DFT results

EI fragmentation BCl(NH₃) + e⁻ → [NH₃]⁺ + BCl + 2e⁻ (gas phase) / r2SCAN-D4//ωB97X-D3(BJ) (remark: not checked against measurements) / Eth (thermochemical, 0 K): 10.28 eV
gas-phase DEA reaction GaOCl + e⁻ → GaO + Cl⁻ / CCSD(T)//ωB97X-D3(BJ) (remark: not checked against measurements) / Eth (thermochemical, 0 K): 0.21 eV
EI fragmentation BF(NH₂) + e⁻ → [NH₂]⁺ + BF + 2e⁻ (gas phase) / ωB97M-V//ωB97X-D3(BJ) (remark: not checked against measurements) / Eth (thermochemical, 0 K): 14.37 eV
the gas-phase dissociative electron attachment e⁻ + Ni(EtCp)F → NiF + EtCp⁻ / ωB97M-V//ωB97X-D3(BJ) (remark: not checked against measurements) / Eth (thermochemical, 0 K): 1.84 eV
gas-phase dissociative ionization e⁻ + GeMe2(vinyl) → GeMe(vinyl) + CH3⁺ + 2 e⁻ / B2GP-PLYP-D3(BJ)//ωB97X-D3(BJ) (remark: not checked against measurements) / Eth (thermochemical, 0 K): 11.74 eV
formation of the CuI⁺/I⁻ ion pair in electron collisions with free CuI₂ molecules / PBE0-D3(BJ)//ωB97X-D3(BJ) (remark: not checked against measurements; the double hybrid and the other functionals disagree) / Eth (thermochemical, 0 K): 7.74 eV
gas-phase ion-pair formation e⁻ + SiMe2(OSiH3) → SiMe2⁺ + SiH3O⁻ + e⁻ / B2GP-PLYP-D3(BJ)//ωB97X-D3(BJ) (remark: not checked against measurements) / Eth (thermochemical, 0 K): 9.11 eV
the gas-phase ion-pair formation e⁻ + SiCl2(NHtBu) → SiCl2⁻ + NHtBu⁺ (rearranged) + e⁻ / PBE0-D3(BJ)//ωB97X-D3(BJ) (remark: not checked against measurements) / Eth (thermochemical, 0 K): 6.28 eV
e + SeBr₂ → Br + SeBr+ + 2e (dissociative ionization, gas phase) / r2SCAN-D4//ωB97X-D3(BJ) (remark: not checked against measurements) / Eth (thermochemical, 0 K): 11.07 eV
gas-phase dissociative ionization e⁻ + ZrCpH2 → ZrCpH⁺ + H + 2 e⁻ / B2GP-PLYP-D3(BJ)//ωB97X-D3(BJ) (remark: not checked against measurements) / Eth (thermochemical, 0 K): 8.89 eV
gas-phase dissociative ionization e⁻ + Hacnac → CH3NHC(CH)CH3 + CH3CO⁺ + 2 e⁻, parent molecule: 4-methylamino-3-penten-2-one / PBE0-D3(BJ)//ωB97X-D3(BJ) / Eth (thermochemical, 0 K): 11.68 eV
the gas-phase dissociative electron attachment e⁻ + RhH(PF3)2 → RhH(PF3)⁻ + PF3 / B2GP-PLYP-D3(BJ)//ωB97X-D3(BJ) (remark: not checked against measurements) / Eth (thermochemical, 0 K): 0.12 eV
gas-phase dissociative electron attachment e⁻ + ZrEtCl3 → ZrCl3⁻ + C2H5 / B2GP-PLYP-D3(BJ)//ωB97X-D3(BJ) (remark: not checked against measurements; a ground state's spin is unsure; spin-contaminated) / Eth (thermochemical, 0 K): 1.55 eV
the gas-phase dissociative electron attachment e⁻ + CuCp(py) → Cu(py)⁻ (as loosely held pieces) + Cp, py: pyridine / PBE0-D3(BJ)//ωB97X-D3(BJ) (remark: not checked against measurements) / Eth (thermochemical, 0 K): 2.33 eV
gas-phase dissociative electron attachment e⁻ + SnEt2Cl → SnEtCl⁻ + C2H5 / PBE0-D3(BJ)//ωB97X-D3(BJ) (remark: not checked against measurements) / Eth (thermochemical, 0 K): -0.01 eV
gas-phase dissociative ionization e⁻ + CuCl(CNMe) → Cu(CNMe) + Cl⁺ + 2 e⁻, CNMe: methyl isocyanide / r2SCAN-D4//ωB97X-D3(BJ) (remark: not checked against measurements) / Eth (thermochemical, 0 K): 18.33 eV
the gas-phase ion-pair formation e⁻ + TaO(OMe) → Ta(OMe)⁺ + O⁻ + e⁻ / CCSD(T)//ωB97X-D3(BJ) (remark: not checked against measurements; a ground state's spin is unsure) / Eth (thermochemical, 0 K): 13.45 eV
gas-phase dissociative electron attachment e⁻ + InMe(OH) → In(OH)⁻ + CH3 / PBE0-D3(BJ)//ωB97X-D3(BJ) (remark: not checked against measurements) / Eth (thermochemical, 0 K): 0.54 eV
dissociative electron attachment to gas-phase HfOF₂ yielding HfOF⁻ + F / ωB97M-V//ωB97X-D3(BJ) (remark: not checked against measurements) / Eth (thermochemical, 0 K): 4.47 eV
the gas-phase ion-pair formation e⁻ + ReO3H → ReO2H⁺ + O⁻ + e⁻ / r2SCAN-D4//ωB97X-D3(BJ) (remark: not checked against measurements) / Eth (thermochemical, 0 K): 14.76 eV
the gas-phase dissociative ionization e⁻ + triaz → CH3CHNNNCH(CH3)2 + CH3⁺ + 2 e⁻, parent molecule: the neutral radical of the 1,3-diisopropyltriazenido ligand / PBE0-D3(BJ)//ωB97X-D3(BJ) (remark: not checked against measurements) / Eth (thermochemical, 0 K): 11.38 eV
gas-phase electron-impact dissociative ionization La(OH) + e⁻ → La⁺ + OH + 2e⁻ / PBE0-D3(BJ)//ωB97X-D3(BJ) (remark: not checked against measurements; an atom's spin-orbit lowering may be too small) / Eth (thermochemical, 0 K): 10.71 eV
e + MoSF₄ → F + MoSF₃+ + 2e (dissociative ionization, gas phase) / CCSD(T)//ωB97X-D3(BJ) (remark: not checked against measurements; some of this molecule's thresholds have a large triples correction) / Eth (thermochemical, 0 K): 12.94 eV
the gas-phase dissociative ionization e⁻ + InMe3(thf) → InMe3⁺ + THF + 2 e⁻, thf: tetrahydrofuran / ωB97M-V//ωB97X-D3(BJ) (remark: not checked against measurements) / Eth (thermochemical, 0 K): 8.67 eV